Computed values

alpha-quartz SiO₂, oxygen–silicon divacancy by HSE06 -> spin magnetic moment in the 0 charge state 0 μ_B, spin magnetic moment in the -1 charge state 1 μ_B
o-HfO₂ (space group Pca2₁, orthorhombic), complex of substitutional Sc on the Hf site and an O vacancy by HSE06 -> spin magnetic moment in the +2 charge state 1 μ_B, spin magnetic moment in the +1 charge state 0 μ_B, spin magnetic moment in the 0 charge state 1 μ_B, spin magnetic moment in the -1 charge state 0 μ_B, spin magnetic moment in the -3 charge state 0 μ_B
HfZrO4 (space group Pc), Sr on Hf's site next to Y on Zr's site, an ordered alloy by HSE06 -> spin magnetic moment in the -1 charge state 0 μ_B, spin magnetic moment in the -3 charge state 0 μ_B